1. amorphous In-Ga-Zn oxide (In:Ga:Zn = 5:1:3), Zn atom (bonded to 4 O; 3.51 Å from the defect) at an O vacancy (charge +2; the missing O was bonded to 2 In, 1 Ga and 1 Zn; nearest metals In at 2.3 Å, In at 2.3 Å, Zn at 2.5 Å, Ga at 2.9 Å and In at 3.3 Å): DFT-r2SCAN (remark: such values missed their lab check; a learned potential made the glass; the structure isn't a minimum in HSE06; includes a lasting rearrangement of the glass) quadrupole coupling C_Q of ⁶⁷Zn 36.4 MHz, field-gradient asymmetry η 0.38
2. CH₃N(C)CHCH(O)N(CH)CH₃_ads on cobalt (0001): rev-vdW-DF2 C-O bond length within the adsorbate 1.42 Å, C-H bond length within the adsorbate 1.16 Å